Simulation summary

compound	space group	functional	result
Lu3S4	Cmmm, #65	r2SCAN	mean atomic volume 22.3 A^3/atom
Tl2ZnSiTe4	I-42m	r2SCAN	K0 25 GPa
CdZnTe2	R3m	HSE06	mean atomic volume 32.1 A^3/atom
ScHfTe3	R-3	r2SCAN	mean atomic volume 29.4 A^3/atom
TiSnO3	R-3c	r²SCAN+rVV10	net spin moment 0.00 μB/atom
BrClCsInO4W	C2/m, #12	HSE06	mean atomic volume 24.4 A^3/atom
Ti8N7	Fm-3m	LDA	spin-fluctuation repulsion μs 0.23
alumina (Al2O3)	Pmc2_1, #26	r2SCAN	net spin moment 0.00 μB/atom